Computed values

We ran HSE06 on the N<sub>O</sub>-Al<sub>Hf</sub> associate in baddeleyite-type hafnium(IV) oxide (charge -1, spin 1/2, on the O site with 3 Hf at a mean 2.08 Å, about C1 symmetry, nucleus: O with 3 Hf at 2.03 to 2.14 Å, 2.95 Å from the atom with the most spin) (remark: this charge is never the stable one) and found that its ¹⁷O principal hyperfine coupling constant (smallest in magnitude) is -1.54 MHz, its intermediate-magnitude principal value of the ¹⁷O hyperfine tensor is -1.79 MHz, its ¹⁷O A-tensor eigenvalue of largest magnitude is -12.3 MHz and its core-polarization contribution to the ¹⁷O isotropic hyperfine coupling constant is 2.80 MHz.
We ran HSE06 on a C<sub>i</sub> center in low quartz (silicon(IV) oxide) (charge +1, spin 1/2, about C1 symmetry, nucleus: O with 2 Si at 1.58 to 1.63 Å, 3.57 Å from the atom with the most spin) (remark: a lower, rearranged state exists) and found that its ¹⁷O principal hyperfine coupling constant (smallest in magnitude) is -3.07 MHz, its intermediate-magnitude principal value of the ¹⁷O hyperfine tensor is -3.22 MHz, its ¹⁷O A-tensor eigenvalue of largest magnitude is -17.6 MHz and its core-polarization contribution to the ¹⁷O isotropic hyperfine coupling constant is 3.68 MHz.
When N on O's site next to interstitial H in alpha-Al2O3 [R-3c] (charge +1, spin 1/2, about C1 symmetry, nucleus: O with 4 Al at 1.86 to 2.00 Å, 2.68 Å from the atom with the most spin) is calculated with HSE06, the ¹⁷O principal hyperfine coupling constant (smallest in magnitude) is 0.94 MHz, the intermediate-magnitude principal value of the ¹⁷O hyperfine tensor is 1.00 MHz, the ¹⁷O A-tensor eigenvalue of largest magnitude is -18.9 MHz and the core-polarization contribution to the ¹⁷O isotropic hyperfine coupling constant is 5.25 MHz.
We ran HSE06 on a Cu<sub>Ga</sub> center in beta-gallium sesquioxide (charge 0, spin 1, on the Ga site with 6 O at a mean 2.00 Å, about Cs symmetry, nucleus: O with 3 Ga at 1.87 to 2.07 Å and 1 Cu at 2.05 Å, 2.05 Å from the atom with the most spin, mean of 2 alike) and found that its ¹⁷O principal hyperfine coupling constant (smallest in magnitude) is -13.2 MHz, its intermediate-magnitude principal value of the ¹⁷O hyperfine tensor is -13.2 MHz, its ¹⁷O A-tensor eigenvalue of largest magnitude is -46.3 MHz and its core-polarization contribution to the ¹⁷O isotropic hyperfine coupling constant is 8.74 MHz.
When a Rh<sub>Ga</sub> center in indium gallium zinc oxide [P2/m, monoclinic] (Ga and Zn ordered in rows, charge +1, spin 1/2, about Cs symmetry, nucleus: O with 1 Ga at 1.89 Å, 1 Rh at 1.93 Å and 1 Zn at 2.06 Å, 1.93 Å from the atom with the most spin, mean of 2 alike) is calculated with HSE06, the ¹⁷O principal hyperfine coupling constant (smallest in magnitude) is -25.7 MHz, the intermediate-magnitude principal value of the ¹⁷O hyperfine tensor is -30.0 MHz, the ¹⁷O A-tensor eigenvalue of largest magnitude is -79.3 MHz and the core-polarization contribution to the ¹⁷O isotropic hyperfine coupling constant is 11.8 MHz.